r2SCAN meta-GGA run on BaAgMnSe3 (P21/m) finished: mean net atomic charge of Ag from Bader analysis = 0.20 e, mean net atomic charge of Ba from Bader analysis = 1.44 e, mean net atomic charge of Mn from Bader analysis = 1.20 e, mean net atomic charge of Se from Bader analysis = -0.95 e
r²SCAN+rVV10 run on C14H14MnN2O5S2 (C2/c) finished: mean net atomic charge of N from Bader analysis = -1.36 e, mean net atomic charge of H from Bader analysis = 0.17 e, mean net atomic charge of Mn from Bader analysis = 1.55 e, mean net atomic charge of C from Bader analysis = 0.34 e, mean net atomic charge of O from Bader analysis = -1.28 e, mean net atomic charge of S from Bader analysis = 0.19 e
r²SCAN+rVV10 run on NaCuI2Br6 (P-1) finished: mean net atomic charge of Na from Bader analysis = 0.87 e, mean net atomic charge of Cu from Bader analysis = 0.81 e, mean net atomic charge of I from Bader analysis = 0.25 e, mean net atomic charge of Br from Bader analysis = -0.36 e
r2SCAN meta-GGA run on MgCd3O4 (P-43m) finished: mean net atomic charge of Mg from Bader analysis = 1.74 e, mean net atomic charge of Cd from Bader analysis = 1.18 e, mean net atomic charge of O from Bader analysis = -1.32 e
r²SCAN+U run on Na5V3F12 (P-62m) finished: mean net atomic charge of Na from Bader analysis = 0.91 e, mean net atomic charge of V from Bader analysis = 1.78 e, mean net atomic charge of F from Bader analysis = -0.82 e
r2SCAN meta-GGA run on Cu3PS4 (P-43m) finished: mean net atomic charge of Cu from Bader analysis = 0.56 e, mean net atomic charge of P from Bader analysis = 1.18 e, mean net atomic charge of S from Bader analysis = -0.72 e
r2SCAN meta-GGA run on Pd8CuBi2 (C2/m) finished: mean net atomic charge of Pd from Bader analysis = -0.19 e, mean net atomic charge of Cu from Bader analysis = 0.23 e, mean net atomic charge of Bi from Bader analysis = 0.65 e
r2SCAN meta-GGA run on Au4In2SnSb (Fmmm) finished: mean net atomic charge of Au from Bader analysis = -0.72 e, mean net atomic charge of In from Bader analysis = 0.78 e, mean net atomic charge of Sn from Bader analysis = 0.79 e, mean net atomic charge of Sb from Bader analysis = 0.52 e
r2SCAN meta-GGA run on MoMnPt6 (P4/mmm) finished: mean net atomic charge of Mo from Bader analysis = 1.30 e, mean net atomic charge of Mn from Bader analysis = 1.10 e, mean net atomic charge of Pt from Bader analysis = -0.40 e
r2SCAN meta-GGA run on Ca8Pt2Cu (Cm) finished: mean net atomic charge of Ca from Bader analysis = 1.10 e, mean net atomic charge of Pt from Bader analysis = -3.25 e, mean net atomic charge of Cu from Bader analysis = -2.34 e
r²SCAN+rVV10 run on C26H32Cl2MnN4O2 (P-1) finished: mean net atomic charge of N from Bader analysis = -1.21 e, mean net atomic charge of H from Bader analysis = 0.21 e, mean net atomic charge of Mn from Bader analysis = 1.50 e, mean net atomic charge of C from Bader analysis = 0.02 e, mean net atomic charge of O from Bader analysis = -1.28 e, mean net atomic charge of Cl from Bader analysis = -0.77 e
r²SCAN+rVV10 run on CsLa2CuTeS3 (Cmcm) finished: mean net atomic charge of Cs from Bader analysis = 0.80 e, mean net atomic charge of La from Bader analysis = 1.84 e, mean net atomic charge of Cu from Bader analysis = 0.46 e, mean net atomic charge of Te from Bader analysis = -1.25 e, mean net atomic charge of S from Bader analysis = -1.23 e
r2SCAN meta-GGA run on MgGaRhO4 (P4122) finished: mean net atomic charge of Mg from Bader analysis = 1.76 e, mean net atomic charge of Ga from Bader analysis = 1.92 e, mean net atomic charge of Rh from Bader analysis = 1.35 e, mean net atomic charge of O from Bader analysis = -1.26 e
r²SCAN+rVV10 run on C24H23NO5S (P1) finished: mean net atomic charge of C from Bader analysis = 0.20 e, mean net atomic charge of H from Bader analysis = 0.10 e, mean net atomic charge of O from Bader analysis = -1.22 e, mean net atomic charge of N from Bader analysis = -1.31 e, mean net atomic charge of S from Bader analysis = 0.28 e
r2SCAN meta-GGA run on BaPd2SbP (I4/mmm) finished: mean net atomic charge of Ba from Bader analysis = 1.31 e, mean net atomic charge of Pd from Bader analysis = -0.35 e, mean net atomic charge of Sb from Bader analysis = -0.21 e, mean net atomic charge of P from Bader analysis = -0.40 e
r2SCAN meta-GGA run on CuAl (Pmma) finished: mean net atomic charge of Cu from Bader analysis = -1.21 e, mean net atomic charge of Al from Bader analysis = 1.21 e
r2SCAN meta-GGA run on LaPd4As2 (Cmmm) finished: mean net atomic charge of La from Bader analysis = 1.68 e, mean net atomic charge of Pd from Bader analysis = -0.28 e, mean net atomic charge of As from Bader analysis = -0.28 e
r2SCAN meta-GGA run on TiNb2O7 (Cm) finished: mean net atomic charge of Ti from Bader analysis = 2.34 e, mean net atomic charge of Nb from Bader analysis = 2.91 e, mean net atomic charge of O from Bader analysis = -1.16 e
r2SCAN meta-GGA run on CrNi14Cu (P4/mmm) finished: mean net atomic charge of Cr from Bader analysis = 0.83 e, mean net atomic charge of Ni from Bader analysis = -0.06 e, mean net atomic charge of Cu from Bader analysis = 0.06 e
r2SCAN meta-GGA run on V3Mn (R-3m) finished: mean net atomic charge of V from Bader analysis = 0.31 e, mean net atomic charge of Mn from Bader analysis = -0.94 e
r2SCAN meta-GGA run on Mg3AsN (P4/mbm) finished: mean net atomic charge of Mg from Bader analysis = 1.67 e, mean net atomic charge of As from Bader analysis = -2.46 e, mean net atomic charge of N from Bader analysis = -2.54 e
r2SCAN meta-GGA run on BaMg3Pt2 (C2/m) finished: mean net atomic charge of Ba from Bader analysis = 1.22 e, mean net atomic charge of Mg from Bader analysis = 1.45 e, mean net atomic charge of Pt from Bader analysis = -2.79 e
r²SCAN+rVV10 run on Rb2Ag2GeSe4 (Fddd) finished: mean net atomic charge of Rb from Bader analysis = 0.81 e, mean net atomic charge of Ag from Bader analysis = 0.24 e, mean net atomic charge of Ge from Bader analysis = 0.98 e, mean net atomic charge of Se from Bader analysis = -0.77 e
r2SCAN meta-GGA run on Mg2NbRh3 (P4/mmm) finished: mean net atomic charge of Mg from Bader analysis = 1.58 e, mean net atomic charge of Nb from Bader analysis = 1.37 e, mean net atomic charge of Rh from Bader analysis = -1.51 e
r2SCAN meta-GGA run on Zr3Co8Al (P3m1) finished: mean net atomic charge of Zr from Bader analysis = 1.44 e, mean net atomic charge of Co from Bader analysis = -0.64 e, mean net atomic charge of Al from Bader analysis = 0.82 e
r²SCAN+U run on CoRu2O6 (Cmmm) finished: mean net atomic charge of Co from Bader analysis = 1.63 e, mean net atomic charge of Ru from Bader analysis = 2.09 e, mean net atomic charge of O from Bader analysis = -0.97 e
r2SCAN meta-GGA run on RaZnH4 (Pnma) finished: mean net atomic charge of Ra from Bader analysis = 1.55 e, mean net atomic charge of Zn from Bader analysis = 0.63 e, mean net atomic charge of H from Bader analysis = -0.55 e
r²SCAN+U run on AcFePuO6 (P312) finished: mean net atomic charge of Fe from Bader analysis = 1.92 e, mean net atomic charge of Ac from Bader analysis = 2.41 e, mean net atomic charge of Pu from Bader analysis = 2.66 e, mean net atomic charge of O from Bader analysis = -1.17 e
r²SCAN+rVV10 run on K3Bi2InS6 (C2/m) finished: mean net atomic charge of K from Bader analysis = 0.80 e, mean net atomic charge of Bi from Bader analysis = 1.38 e, mean net atomic charge of In from Bader analysis = 1.45 e, mean net atomic charge of S from Bader analysis = -1.10 e
r2SCAN meta-GGA run on LaNi2In2 (C2/m) finished: mean net atomic charge of La from Bader analysis = 1.41 e, mean net atomic charge of Ni from Bader analysis = -0.64 e, mean net atomic charge of In from Bader analysis = -0.07 e
r2SCAN meta-GGA run on Sc4In2O9 (P-3c1) finished: mean net atomic charge of Sc from Bader analysis = 2.10 e, mean net atomic charge of In from Bader analysis = 1.95 e, mean net atomic charge of O from Bader analysis = -1.37 e
r2SCAN meta-GGA run on Zn2Ga7Al2 (C2/m) finished: mean net atomic charge of Zn from Bader analysis = -0.12 e, mean net atomic charge of Ga from Bader analysis = -0.22 e, mean net atomic charge of Al from Bader analysis = 0.89 e